Computed values

crystal & symmetry & system & theory & remark & result \\
\hline
gas-phase reaction AuMe3(CNMe) → AuMe3 + CNMe & - & CNMe: methyl isocyanide & a collision-limit estimate on PBE0-D3(BJ) & not checked against measurements & log10 of the upper-bound first-order rate constant (s⁻¹) in the high-pressure limit at 200 °C 2.2; log10 of the upper-bound first-order rate constant (s⁻¹) in the high-pressure limit at 300 °C 5.0; log10 of the upper-bound first-order rate constant (s⁻¹) in the high-pressure limit at 400 °C 6.9 \\
a-In–Ga–Zn–O with cation ratio In:Ga:Zn = 3:2:1 & - & In atom (bonded to 5 O; to 6 O without the defect; 2.94 Å from the defect) at interstitial H (charge -1; as H on metal; nearest metals In at 1.8 Å, Ga at 2.4 Å, Ga at 2.9 Å, In at 2.9 Å and Zn at 3.0 Å) & DFT-r2SCAN & such values missed their lab check, which had only other elements; a learned potential made the glass; usually not the lowest form at this charge & ¹¹⁵In quadrupole coupling C_Q (eQV_zz/h) 238 MHz; quadrupolar asymmetry parameter η$_{Q}$ 0.41 \\
bixbyite Y$_{2}$O$_{3}$(111), initially bare, in which S has replaced 4.6 O nm⁻² & - & lateral cell area of 1.94 nm² & r2SCAN+rVV10 & a rebuilt layer, which a real surface needn't reach & mean net atomic charge (Bader) of added S with 3 Y neighbors -1.37 e; mean S-Y bond distance for added S coordinated to 3 Y 2.681 Å \\
H at an interstitial site in amorphous In-W oxide (In:W = 14:1 at. ratio) & - & Fermi level at the conduction band edge, relative to ½H$_{2}$ & HSE06 (relaxed in HSE06) & a learned potential made the glass; not checked against measurements; single trapped electrons weren't searched, and may be lower in hybrids & site-to-site variation (standard deviation) of ΔH$_{f}$ for the defect with charge +1 0.23 eV; standard deviation of the formation energy over sites in charge state -1 (only hydride configurations counted for charge -1) 0.23 eV \\
outward H diffusion at Rh(100) & - & 9 H adatoms per cell (15.5 per nm²), the least tightly bound one going from its lowest-energy absorbed state 2.15–4.3 Å deep to the lowest-energy one up to 2.15 Å deep, the rest staying on the surface & r2SCAN+rVV10 on rescaled rev-vdW-DF2 geometries & not checked against measurements & ZPE-uncorrected overall barrier 0.46 eV \\
Ni$_{2}$Si (dinickel silicide) & Pnma & point defect $\mathrm{Ge_{Ni}}$, most stable of the symmetry-inequivalent sites & DFT-r2SCAN & - & Bader charge on Ge 0.08 e; atomic magnetic moment of germanium 0 Bohr magnetons; V$_{rel}$ 6.2 Å3; minimum Ge-Ni distance 2.38 Å; minimum Ge-Si distance 2.52 Å \\
aqueous-phase hydrolysis of the In-P linkage by water in the In(OH)$_{2}$(H$_{2}$O)-PH$_{2}$ cluster representing InP & - & hydrolysis pathway, in pure water, 3 extra water molecules treated explicitly & ωB97M-V/SMD//B3LYP-D4 & this method missed its lab check; includes the metal's uptake of water; the metal may hold too few waters & Gibbs free energy of the reactant complex relative to the separated reactants at 25 °C -8.3 kJ/mol; free energy of the product complex with respect to the isolated reactants at 25 °C 22.6 kJ/mol \\
baddeleyite-type hafnium dioxide & - & $\mathrm{Y_{Hf}}$-$\mathrm{C_{O}}$ pair, charge +2, spin 1/2, on the O site with 3 Hf at a mean 2.08 Å, about C1 symmetry, nucleus: Hf with 6 O at 2.06 to 2.22 Å and 1 C at 2.30 Å, 2.3 Å from the atom with the most spin & DFT-HSE06 & the isotropic part lacks core polarization & isotropic hyperfine coupling constant of ¹⁷⁷Hf 39.6 MHz; ¹⁷⁷Hf anisotropic hyperfine parameter b (A∥ = a + 2b) 11.7 MHz \\
indium gallium oxide (amorphous, 1 In per 5 Ga) & - & O atom (bonded to 3 Ga; 3.50 Å from the defect) at an O vacancy (charge +2; the missing O was bonded to 2 In and 2 Ga; nearest metals Ga at 1.7 Å, Ga at 2.2 Å, In at 2.5 Å, In at 2.9 Å and Ga at 3.1 Å) & LAK on r2SCAN geometries & such values missed their lab check; a learned potential made the glass; includes a lasting rearrangement of the glass & ¹⁷O C_Q 4.44 MHz \\
gallium zinc oxide (amorphous, 1 Ga per 2 Zn) & - & O atom (bonded to 2 Ga and 1 Zn; 2.82 Å from the defect) at an O vacancy holding one H (charge +1; as H on metal; the missing O was bonded to 3 Ga; nearest metals Ga at 1.8 Å, Ga at 1.9 Å, Ga at 2.5 Å, Zn at 3.4 Å and Zn at 3.6 Å) & LAK on r2SCAN geometries & such values missed their lab check; a learned potential made the glass; includes a lasting rearrangement of the glass & ¹⁷O C_Q 5.73 MHz \\
amorphous In-Zn oxide (In:Zn = 1:3) & - & O atom (neighbours Zn at 1.92 Å (which has 4 O), Zn at 1.95 Å (4 O), Zn at 2.02 Å (4 O), In at 2.15 Å (6 O)), defect-free, quenched sample 6, 1 eV broadening, energy scale calibrated to ZnO's measured peak & r2SCAN with a full core hole & such values missed their lab check; a learned potential made the glass & rising-edge energy at 0.25 Mb in the O K-edge absorption spectrum 532.05 eV; center of mass of the O K-edge XAS spectrum between 528 and 548 eV 538.58 eV; position of the 1st of 3 absorption peaks at the O K edge 534.6 eV; O K-edge absorption peak energy (2nd of 3 peaks) 538.0 eV; O K-edge absorption peak energy (3rd of 3 peaks) 543.6 eV \\
HCl-assisted H$_{2}$O$_{2}$ oxidation of the Si-Si bond of the Si model cluster Si(SiH$_{3}$)$_{3}$-SiH$_{3}$ in aqueous solution & - & 1 mol dm⁻³ preassociated etchant, 3 further water molecules treated explicitly, oxidation in one elementary step & ωB97M-V/SMD//B3LYP-D4 & this method missed its lab check & Gibbs free energy of the reactant complex relative to the separated reactants at 25 °C 25.1 kJ/mol; ΔG‡ relative to separated reactants for 2 Si-O bonds forming, Si-Si bond breaking, O-O bond breaking and 2 H transfers, 25 °C 127.7 kJ/mol; free energy of the product complex with respect to the isolated reactants at 25 °C -448.4 kJ/mol \\